We ran r²SCAN+rVV10 on hexafluoroacetylacetone (enol) adsorbed on methylated amorphous SiO2 (a model of SiOCH), with 2.8 Si-CH3 and 1.4 OH per nm² (1.45 nm² cell) (remark: not checked against measurements; one patch of a glass that a learned potential made; the slab may have a lower form) and found that its molecular adsorption energy (negative if bound) is -0.86 eV.